DFT results

DFT-r2SCAN run on InGa5PSb5 in P3m1, trigonal, substitutional Zn impurity at the Ga site (site 1 of 5), 1 of 20 replaced finished: a-axis length = 4.300 Å, c-axis length = 21.21 Å, mean distance between the dopant and its 4 nearest neighbours = 2.596 Å, ΔV_atom/V_atom = -0.340 %
DFT-r2SCAN run on Ti2In in P63/mmc, hexagonal finished: a-axis length = 4.732 Å, c-axis length = 5.689 Å
DFT-r2SCAN run on ScHfP2 in I41/amd, tetragonal finished: a-axis length = 5.252 Å, c-axis length = 10.55 Å
DFT-r2SCAN run on SrAg2S2 in Fddd, orthorhombic finished: a-axis length = 8.625 Å, unit-cell edge length b = 8.626 Å, c-axis length = 12.84 Å
DFT-HSE06 run on Cs4AuBr3 in Cmmm, orthorhombic finished: a-axis length = 10.44 Å, unit-cell edge length b = 14.76 Å, c-axis length = 5.214 Å, density = 4.003 g/cm³, mean nearest-neighbour distance = 3.678 Å, average distance d_avg from Au to the 6 nearest atoms = 3.710 Å
DFT-PBEsol run on D022 VAl3 in I4/mmm, Gd substituting for V, 1 in 9 finished: a-axis length = 3.776 Å, c-axis length = 8.376 Å, mean distance between the dopant and its 12 nearest neighbours = 2.850 Å, ΔV_atom/V_atom = 3.624 %
DFT-r2SCAN run on BaCu8P4 in P-1, triclinic finished: a-axis length = 3.842 Å, unit-cell edge length b = 7.421 Å, c-axis length = 7.425 Å, density = 6.470 g/cm³, mean nearest-neighbour distance = 2.359 Å, shortest interatomic distance = 2.255 Å
HSE06+D3 run on HfZrS2Se2 in Cm, monoclinic finished: a-axis length = 13.88 Å, unit-cell edge length b = 3.699 Å, c-axis length = 12.79 Å, density = 5.567 g/cm³, mean nearest-neighbour distance = 2.578 Å, conventional unit cell angle β = 116.7 °
DFT-r2SCAN run on Cr3Sn in Pm-3n, cubic finished: a-axis length = 4.757 Å, density = 8.477 g/cm³, mean nearest-neighbour distance = 2.448 Å, average distance d_avg from Sn to the 12 nearest atoms = 2.659 Å
DFT-r2SCAN run on ZrZnInAl in Pmmm, orthorhombic, substitutional Au impurity at the Zn site, 1 of 8 replaced finished: a-axis length = 4.153 Å, unit-cell edge length b = 4.162 Å, c-axis length = 4.265 Å, mean distance between the dopant and its 12 nearest neighbours = 2.971 Å, ΔV_atom/V_atom = 0.527 %
DFT-r2SCAN run on LaZnSi in P-6m2, hexagonal, substitutional Ag impurity at the Zn site, 1 of 8 replaced finished: a-axis length = 4.233 Å, c-axis length = 4.406 Å, mean distance between the dopant and its 3 nearest neighbours = 2.499 Å, ΔV_atom/V_atom = 0.755 %
r2SCAN+rVV10 run on CrSeI in Pmmn finished: a-axis length = 3.779 Å, unit-cell edge length b = 4.994 Å, c-axis length = 8.717 Å, density = 5.206 g/cm³, mean nearest-neighbour distance = 2.593 Å, mean layer spacing = 8.717 Å
DFT-PBEsol run on Cr3Ge in Pm-3n, Cd substituting for Cr, 1 in 24 finished: a-axis length = 4.567 Å, mean distance between the dopant and its 14 nearest neighbours = 2.718 Å, ΔV_atom/V_atom = 2.557 %
DFT-PBEsol run on Bi6O8S in R-3, rhombohedral finished: a-axis length = 6.744 Å, c-axis length = 20.00 Å
DFT-r2SCAN run on Rh5Ge7 in I4mm, tetragonal, substitutional Pb impurity at the Ge site (site 1 of 3), 1 of 21 replaced finished: a-axis length = 7.996 Å, c-axis length = 6.174 Å, mean distance between the dopant and its 5 nearest neighbours = 2.695 Å, ΔV_atom/V_atom = 1.521 %
DFT-r2SCAN run on Cd5Zn3S8 in P3m1, Ga substituting for Cd (site 2 of 5), 1 in 15 finished: a-axis length = 4.001 Å, c-axis length = 26.63 Å, mean distance between the dopant and its 4 nearest neighbours = 2.326 Å, ΔV_atom/V_atom = -0.310 %
DFT-r2SCAN run on MgPd2Cu in Fm-3m finished: a-axis length = 6.104 Å, density = 8.783 g/cm³, mean nearest-neighbour distance = 2.643 Å, shortest interatomic distance = 2.643 Å
DFT-r2SCAN run on Sc6AlN7 in I4/mmm, tetragonal, substitutional Zr impurity at the Sc site (site 1 of 3), 16.7% Zr-doped finished: a-axis length = 3.165 Å, c-axis length = 31.11 Å, mean distance between the dopant and its 6 nearest neighbours = 2.226 Å, ΔV_atom/V_atom = 1.101 %
DFT-r2SCAN run on Ba2Cu4SnGe3 in C222, orthorhombic, substitutional Sb impurity at the Ge site (4-fold site), 1 of 9 replaced finished: a-axis length = 6.286 Å, unit-cell edge length b = 6.320 Å, c-axis length = 10.60 Å, mean distance between the dopant and its 4 nearest neighbours = 2.766 Å, ΔV_atom/V_atom = 1.428 %
DFT-r2SCAN run on MgSc2TaN4 in P2/m, W substituting for Ta, 1 in 4 finished: a-axis length = 5.382 Å, unit-cell edge length b = 3.114 Å, c-axis length = 5.407 Å, mean distance between the dopant and its 6 nearest neighbours = 2.161 Å, ΔV_atom/V_atom = -0.592 %
DFT-r2SCAN run on Si3CGe2 in C2221, orthorhombic finished: a-axis length = 5.180 Å, unit-cell edge length b = 15.19 Å, c-axis length = 5.118 Å
DFT-r2SCAN run on orthorhombic strontium hafnate in Pnma, orthorhombic, substitutional In impurity at the Hf site, 1 of 8 replaced finished: a-axis length = 5.806 Å, unit-cell edge length b = 8.179 Å, c-axis length = 5.775 Å, mean distance between the dopant and its 6 nearest neighbours = 2.138 Å, ΔV_atom/V_atom = 0.427 %
DFT-r2SCAN run on Sc6FeZn5 in C2/m, monoclinic finished: a-axis length = 8.110 Å, unit-cell edge length b = 13.86 Å, c-axis length = 4.636 Å
DFT-HSE06 run on Ge3Si in Pmmn, orthorhombic, substitutional Sn impurity at the Si site, 12.5% Sn-doped finished: a-axis length = 3.997 Å, unit-cell edge length b = 7.992 Å, c-axis length = 5.651 Å, mean distance between the dopant and its 4 nearest neighbours = 2.589 Å, ΔV_atom/V_atom = 1.906 %